Computed values

compound  symmetry  system  theory  remark  result
reaction SiH2I2(g) + SiH4(g) → SiH3SiH2I(g) + HI(g)  -  -  PBE0-D3(BJ)//ωB97X-D3(BJ)  not checked against measurements  activation enthalpy at 298 K (from separated reactants, singlet path) 173.3 kJ/mol
7 at.% F-doped silica glass (SiOF) modeled as Si36F8O68  -  reaction Si-F + HCl → Si-Cl + HF of one molecule with one Si-F bond, at one 1.58 Å bond picked as typical, with the attacked Si bonded to F at 1.58, O at 1.60, O at 1.60 and O at 1.63 Å, and the leaving F to 1 Si, with the molecule beside it, before it reacts  r2SCAN+rVV10  the glass is a bond-switching model  distance from the attacked Si to the leaving F 1.59 Å; distance from the attacked Si to the molecule's Cl 4.12 Å; distance from the molecule's Cl to the transferred H 1.29 Å; distance from the leaving F to the transferred H 1.77 Å
gas-phase reaction Ru(dmbd)(CO)2 + C6H5OH → RuH(OC6H5)(dmbd)(CO)2  -  second reactant: a molecular model of a phenolic hydroxyl; surface modeled: an oxidised carbon mask, or a resist; dmbd: 2,3-dimethylbutadiene  ωB97M-V//ωB97X-D3(BJ)  not checked against measurements; part of the path wasn't followed, so the barrier may be higher  activation enthalpy at 298 K (from separated reactants, singlet path) 66.9 kJ/mol
SiMe3(NEt2) adsorbed on Ru(0001), with a quarter layer of O in hcp hollows (2×2)  -  adsorbed as the whole molecule, 0.99 per square nanometre  r2SCAN+rVV10  -  shortest bond from adsorbate H to surface Ru 2.03 Å; largest change in C-H bond length on adsorption 0.028 Å; largest change in Si-C bond length on adsorption 0.019 Å; largest change in Si-N bond length on adsorption 0.013 Å
yttrium-doped tetragonal ZrO2 (space group P42/nmc) with Y on 6.25% of its cation sites and compensating vacancies on 1.56% of its O sites  -  in-plane cell vectors of the polar phase's (001) plane scaled by +2% biaxial strain, own orientation of lowest energy, one special quasi-random Zr30Y2O63 cell  LDA  the same calculation in r2SCAN+rVV10 missed its lab check; the tetragonal cell is distorted, and is tetragonal only on average  mean static permittivity (at fixed strain) 40.4; static permittivity normal to the film (at fixed strain, with its fourfold axis in the film's plane) 36.5; lowest principal static permittivity (at fixed strain) 19.5; middle principal static permittivity (at fixed strain) 31.8; highest principal static permittivity (at fixed strain) 69.8
zinc-blende gallium arsenide  F-43m, cubic  As-on-Ga antisite, total spin moment of 1 μB in the +1 charge state and 0 μB in the 0 charge state  HISS  this level is far from its measurements; this method missed its lab check  transition level above valence band (+1/0) 1.05 eV; transition level below conduction band (+1/0) 0.66 eV
gas-phase dissociative electron attachment e⁻ + ZrCl4(PMe3) → ZrCl3(PMe3) + Cl⁻  -  -  B2GP-PLYP-D3(BJ)//ωB97X-D3(BJ)  not checked against measurements  thermochemical threshold energy at 0 K 1.25 eV
aqueous cleavage of the Si-O bond of Si(OH)3-OPO(OH)2 (a cluster model of phosphosilicate glass) by F⁻  -  associative attack at 1 molar etchant, with 3 more water molecules included explicitly  ωB97M-V/SMD//B3LYP-D4  this method missed its lab check  Gibbs energy of the reactant complex relative to the separated reactants (25 °C) -30.7 kJ/mol; Gibbs energy of the first transition state relative to the separated reactants (Si-F forms and H transfer, 25 °C) -2.2 kJ/mol; Gibbs energy of the intermediate relative to the separated reactants (adduct, 25 °C) -37.2 kJ/mol; Gibbs energy of the second transition state relative to the separated reactants (Si-O breaks, 25 °C) -29.7 kJ/mol; Gibbs energy of the product complex relative to the separated reactants (25 °C) -44.4 kJ/mol